DFT results

Stillinger-Weber (force field) run on orthorhombic ZnHg2SeTe2 (space group Imm2), uniaxial strain ε = -1.2% along [100] finished: V/N = 30 Å^3/atom